At the transition-state theory on ωB97M-V//r2SCAN+rVV10 level, tetrakis(tert-butoxo)hafnium adsorbed on clean amorphous HfO2 (at a gas pressure of 10 Pa, in a 1.19 nm² simulation cell) (remark: not checked against measurements; crowded by its periodic images; one patch of a glass that a learned potential made) shows a log10 of the equilibrium fractional coverage by the intact molecule at 250 °C, ignoring reactions of 0.0.
According to transition-state theory on optB88-vdW//r2SCAN+rVV10, the reaction [C12H28NSi]* + MoO2Cl2 → Cl* + [C12H28NSi]MoO2Cl* at a full inhibitor layer of (dimethylamino)dimethyl(octyl)silane (bound by SiMe2(nOct)(NMe2) → SiC12H28N* + ½ H2; 2.6 per nm²) on Mo(110) (clean surface) (at a gas pressure of 10 Pa, in a 1.54 nm² simulation cell) (remark: not checked against measurements; from a constrained structure, not a true saddle; the adsorbed precursor is ionized, so this holds only at about one per cell; the top may be a constrained point on the way into the layer; with estimated vibrations) has a lg(k/s⁻¹) for the reaction starting from the adsorbed state, 400 °C of 0.0.
According to r2SCAN+rVV10, the reaction MoCl5 → MoCl4* + Cl* at a full inhibitor layer of octylphosphonic acid (bound by OctPO3H2 → PC8H18O3* + ½ H2; 5.4 per nm²), less one molecule per cell, on W(110) (clean surface) (1.48 nm² surface unit cell) (remark: not checked against measurements; an inhibitor lifts off the surface, over an unknown barrier; from a constrained structure, not a true saddle; includes a rearrangement of the surface; other bonds change too; the inhibitors move aside, over an unknown barrier; the reference layer relaxed to a lower form; the top may be a constrained point on the way into the layer; the top may be too high) has a transition-state level, with the zero of energy at the separated reactants of -0.97 eV and an inhibitor-induced shift in transition-state energy (inhibited minus uninhibited surface, each at its best site) of 5.79 eV.
At the transition-state theory on rev-vdW-DF2//r2SCAN+rVV10 level, the reaction SiMe2Cl2 → SiMe2Cl* + Cl* (SiMe2Cl2 = dichlorodimethylsilane) on Cu(111) (clean surface) (at a gas pressure of 10 Pa, in a 0.88 nm² simulation cell) (remark: this method missed its lab check on sticking probabilities; the product can fall back, so it assumes a further step that takes 1 s) shows a log10 of net reaction events per site per second at 150 °C, disregarding competing reactions of -6.5, a log10 of net reaction events per site per second at 250 °C, disregarding competing reactions of -6.1, a log10 of net reaction events per site per second at 350 °C, disregarding competing reactions of -7.0 and a log10 of net reaction events per site per second at 450 °C, disregarding competing reactions of -7.7.
According to optB88-vdW//r2SCAN+rVV10, the reaction Si-H* + Mo(PhEt)2 → Si-Mo(PhEt)(PhEt·H)* (Mo(PhEt)2 = bis(ethylbenzene)molybdenum) on α-cristobalite SiO2(101) with 4.9 Si-H per nm² (1.63 nm² cell) (remark: r2SCAN+rVV10 missed its lab check on barriers; a lower path may exist; the saddle may be that of another motion) has an activation energy Ea referenced to the adsorbed state of 1.70 eV and a transition-state level, with the zero of energy at the separated reactants of 0.88 eV.
According to transition-state theory on optB88-vdW//r2SCAN+rVV10, the reaction C6H9* + H2O → BuCCH + OH* at a full inhibitor layer of 1-hexyne (bound by BuCCH → C6H9* + ½ H2; 6.3 per nm²) on bare Ru(0001) (1.57 nm² cell, gas at 10 Pa) (remark: r2SCAN+rVV10 missed its lab check on layers' densities and losses; a higher saddle may lie on the way; a lower path may exist; other bonds change too) has a decadic logarithm of the reverse reaction rate constant, k in s⁻¹, at 250 °C of 5.4.
According to r2SCAN+rVV10, the reaction MoCl5 → MoCl4* + Cl* at a full inhibitor layer of pyridine (bound by pyridine → C5H4N* + ½ H2; 4.2 per nm²), less one molecule per cell, on bare Pt(111) (1.67 nm² cell) (remark: an unconfirmed saddle; the inhibitors move aside, over an unknown barrier) has a qB(reacting Mo, TS) from Bader charge analysis of 1.67 e and a qB(reacting Cl, TS) from Bader charge analysis of -0.46 e.
At the r2SCAN+rVV10 level, the reaction O-H* + Hf(MeCp)2Me(OMe) → O-Hf(MeCp)2(OMe)* + CH4 (Hf(MeCp)2Me(OMe) = methoxo(methyl)bis(methylcyclopentadienyl)hafnium) on TiN(111), with a full layer of O in the places of the next N, and H on one O in three (1.62 nm² cell) (remark: not checked against measurements) shows a reaction energy from the separated reactants to the adsorbed products of -2.04 eV, a ΔE_rxn (separated reactants → separated products) of -1.80 eV and an energy cost of desorbing the volatile by-product of 0.24 eV.
According to HSE06-D3(BJ)//r2SCAN+rVV10, the reaction C7H5O2* + H* → PhCOOH at a full inhibitor layer of benzoic acid (bound by PhCOOH + OH* → C7H5O2* + H2O; 4.5 per nm²) on amorphous Al2O3 film surface with an areal OH density of 7.2/nm² (1.11 nm² surface unit cell) (remark: r2SCAN+rVV10 missed its lab check on layers' densities and losses; one patch of a glass that a learned potential made; the saddle may be that of another motion; the slab has a lower form) has an activation barrier of 1.29 eV.
At the transition-state theory on HSE06-D3(BJ)//r2SCAN+rVV10 level, the reaction N-H* + Ru(tmm)(CO)3 → N-Ru(CO)3(tmm·H)* (Ru(tmm)(CO)3 = tricarbonyl(trimethylenemethane)ruthenium) at a full inhibitor layer of pinacolborane (bound by HBpin + H* → BC6H12O2* + H2; 1.7 per nm²), less one molecule per cell, on amorphous Si3N4 with surface densities of 4.3 NH2 and 4.3 NH per nm² (at a gas pressure of 10 Pa, in a 1.16 nm² simulation cell) (remark: not checked against measurements; its edge-sharing tetrahedra may be unusually reactive; one patch of a glass that a learned potential made; the product can fall back, so it assumes a further step that takes 1 s; the slab has a lower form; with estimated vibrations) shows a log10 of net reaction events per site per second at 150 °C, disregarding competing reactions of -12.0, a log10 of net reaction events per site per second at 250 °C, disregarding competing reactions of -12.3 and a log10 of net reaction events per site per second at 350 °C, disregarding competing reactions of -12.5.
At the rev-vdW-DF2//r2SCAN+rVV10 level, the reaction HfCl4 → HfCl3* + Cl* at a full inhibitor layer of 3-hexyne (bound by hexyne + H* → C6H11*; 2.8 per nm²) on wz-CoO(0001) with 5.7 bridging OH nm⁻², as a model of the native oxide on cobalt (1.40 nm² surface unit cell) (remark: not checked against measurements; the top may be a constrained point on the way into the layer; the top of the way in, as none of the reaction's own was located; this method nearly closes the oxide's gap) shows a transition-state level, with the zero of energy at the separated reactants of 0.25 eV and an inhibitor-induced shift in transition-state energy (inhibited minus uninhibited surface, each at its best site) of 2.59 eV.
At the rev-vdW-DF2//r2SCAN+rVV10 level, the reaction HfCp2Me2 → C12H15Hf* + H* (by C-H scission; HfCp2Me2 = bis(cyclopentadienyl)dimethylhafnium) on bare Co(0001) (0.84 nm² cell) (remark: r2SCAN+rVV10 missed its lab check on barriers; crowded by its periodic images) shows an activation energy Ea referenced to the adsorbed state of 0.17 eV and a transition-state level, with the zero of energy at the separated reactants of -0.84 eV.
At the transition-state theory on r2SCAN+rVV10 level, H2 adsorbed on amorphous Ta2O5 with 4.7 OH per nm², carrying the product of O-H* + Mo(NMe2)4 → O-Mo(NMe2)3* + HNMe2 (with further changes of bonds) (at a gas pressure of 10 Pa, in a 1.27 nm² simulation cell) (remark: not checked against measurements; one patch of a glass that a learned potential made; the precursor's own reaction is doubtful; the slab has a lower form) shows a log10 of the equilibrium fractional coverage by the intact molecule at 250 °C, ignoring reactions of -7.8.
According to HSE06-D3(BJ)//r2SCAN+rVV10, the reaction O-H* + Si(nPr)(OMe)3 → O-Si(nPr)(OMe)2* + MeOH (Si(nPr)(OMe)3 = trimethoxy(propyl)silane) on amorphous WO3 with 4.1 OH per nm² (a model of tungsten's native oxide) (1.46 nm² cell) (remark: r2SCAN+rVV10 missed its lab check on barriers; a higher saddle may lie on the way; an approximate top, which may be no true saddle; one patch of a glass that a learned potential made) has an activation energy Ea referenced to the adsorbed state of 0.72 eV and a transition-state level, with the zero of energy at the separated reactants of -0.50 eV.
According to HSE06-D3(BJ)//r2SCAN+rVV10, MoO2Cl2 adsorbed on a full inhibitor layer of acetic acid (bound by AcOH + OH* → C2H3O2* + H2O; 4.1 per nm²) on a-MoO3 with 4.1 OH/nm² (Mo native oxide model) (1.46 nm² surface unit cell) (remark: not checked against measurements; a structure isn't fully relaxed; one patch of a glass that a learned potential made; the reference layer relaxed to a lower form) has an adsorption energy of the intact molecule, negative when bound of -0.76 eV.